DFT results

compound  symmetry  case  functional  remark  ΔBE(Zr 3d) vs. defect-free bulk [eV]  initial-state Zr 3d binding-energy shift with respect to the pristine crystal [eV]  final-state relaxation contribution to the Zr 3d BE shift from the perfect-lattice value [eV]
monoclinic ZrO2  P21/c  vacancy of O next to interstitial H, charge +1, on the O site with 3 Zr at 2.05 to 2.16 Å, atom: Zr with 6 O at 2.04 to 2.19 Å and 1 H at 2.18 Å, 2.1 Å from the defect  r2SCAN ΔSCF  such values missed their lab check, which had only other elements; the H fills the vacancy  0.33  0.39  -0.06